DFT results

TaCrGaC (space group P-3m1, #164), (11-20) surface, thickness t = 4.5 Å
functional: r²SCAN
density of states within about 0.2 eV of the Fermi energy: 0.478 states/eV per atom
spin polarisation of the electronic states near the Fermi level: 25.56 %

NpPt (space group Cmcm, #63)
functional: PBEsol+SOC
density of states within about 0.2 eV of the Fermi energy: 2.763 states/eV per atom
largest on-site spin moment: 3.213 μ_B
maximum absolute local orbital moment: 3.223 μ_B

VOF (space group P41212), (100) surface, 9.2 Å film
functional: GGA-PBEsol
density of states within about 0.2 eV of the Fermi energy: 0.432 states/eV per atom
spin polarisation of the electronic states near the Fermi level: 100 %
largest on-site spin moment: 1.675 μ_B

Ti₄Ir₃ (space group P6₃/m, #176), (10-10) surface, thickness t = 12.9 Å
functional: HSE06
density of states within about 0.2 eV of the Fermi energy: 0.377 states/eV per atom

Au₂In (space group Cmc2₁, #36), (100) surface, thickness t = 4.4 Å
functional: GGA-PBEsol
remark: doubtful: the cells may differ in a second way, such as a distortion that only some of them made, so their differences needn't come from the stated change
density of states within about 0.2 eV of the Fermi energy: 0.329 states/eV per atom

La₅NiTe₂ (space group Pbam, #55), (010) surface, thickness t = 18.8 Å
functional: GGA-PBEsol
density of states within about 0.2 eV of the Fermi energy: 1.339 states/eV per atom

RhPt₃In (space group Cmcm, #63), (001) surface, thickness t = 5.9 Å
functional: r²SCAN
remark: doubtful
density of states within about 0.2 eV of the Fermi energy: 1.123 states/eV per atom

Sc4PdIn3 (space group P4/mmm), (110) surface, 11.6 Å film
functional: r²SCAN
density of states within about 0.2 eV of the Fermi energy: 0.706 states/eV per atom

CoNi₄ (space group I4/m, #87), (110) surface, thickness t = 7.8 Å
functional: TM
density of states within about 0.2 eV of the Fermi energy: 1.245 states/eV per atom
spin polarisation of the electronic states near the Fermi level: -71.90 %
largest on-site spin moment: 1.825 μ_B

CsUAuSe3 (space group Cmcm), (110) surface, 8.0 Å film
functional: GGA-PBEsol
density of states within about 0.2 eV of the Fermi energy: 0.936 states/eV per atom
spin polarisation of the electronic states near the Fermi level: 100 %
largest on-site spin moment: 1.867 μ_B

Fe (space group P6/mmm), (11-20) surface, 3.8 Å film
functional: r²SCAN
density of states within about 0.2 eV of the Fermi energy: 1.152 states/eV per atom
spin polarisation of the electronic states near the Fermi level: -74.35 %
largest on-site spin moment: 2.962 μ_B

Ti₆Al₂C (space group Fm-3m, #225), (111) surface, thickness t = 4.7 Å
functional: r²SCAN
density of states within about 0.2 eV of the Fermi energy: 0.712 states/eV per atom
spin polarisation of the electronic states near the Fermi level: 23.78 %
largest on-site spin moment: 0.854 μ_B

ZrTaW₂C₄ (space group P2₁/m, #11), (010) surface, thickness t = 4.7 Å
functional: r²SCAN
density of states within about 0.2 eV of the Fermi energy: 0.426 states/eV per atom

MgCe₂Cu₂ (space group P4/mbm, #127)
functional: GGA-PBEsol
density of states within about 0.2 eV of the Fermi energy: 2.282 states/eV per atom
spin polarisation of the electronic states near the Fermi level: 22.72 %
largest on-site spin moment: 0.264 μ_B

La₃Si₂C₂ (space group I4/mmm, #139), (100) surface, thickness t = 9.5 Å
functional: HSE06
density of states within about 0.2 eV of the Fermi energy: 0.591 states/eV per atom

Ti₂MoPd (space group Fm-3m, #225), (110) surface, thickness t = 8.8 Å
functional: HSE06
density of states within about 0.2 eV of the Fermi energy: 0.539 states/eV per atom

TiW₃ (space group Immm, #71), (010) surface, thickness t = 8.9 Å
functional: HSE06
density of states within about 0.2 eV of the Fermi energy: 0.730 states/eV per atom

YPt₂Al (space group R-3m, #166), (11-20) surface, thickness t = 4.3 Å
functional: MS-PBEl
remark: doubtful
density of states within about 0.2 eV of the Fermi energy: 0.310 states/eV per atom

In₈Sn (space group I4/mmm, #139), (001) surface, thickness t = 5.0 Å
functional: rMS-RPBEl
remark: doubtful
density of states within about 0.2 eV of the Fermi energy: 0.659 states/eV per atom

Ba₂Au₃ (space group R-3m, #166)
functional: r2SCAN+SOC
density of states within about 0.2 eV of the Fermi energy: 0.537 states/eV per atom

Heusler ZrNi₂In (space group Fm-3m, #225)
functional: vdW-DF-C09
density of states within about 0.2 eV of the Fermi energy: 0.815 states/eV per atom
Fermi-surface average of v_F: 3.352 10⁵ m/s

Gd2B3C2 (space group Cmmm), (010) surface, 6.8 Å film
functional: HSE06
density of states within about 0.2 eV of the Fermi energy: 0.246 states/eV per atom
spin polarisation of the electronic states near the Fermi level: -6.41 %
largest on-site spin moment: 7.074 μ_B

PdAuAg, (100) film, about 9 Å thick (on the ordered crystal's own axes), with Cd for the outermost Ag
functional: rev-vdW-DF2
density of states within about 0.2 eV of the Fermi energy: 0.401 states/eV per atom

CaPt₂AlSi (space group P4/nmm, #129)
functional: r²SCAN
density of states within about 0.2 eV of the Fermi energy: 0.551 states/eV per atom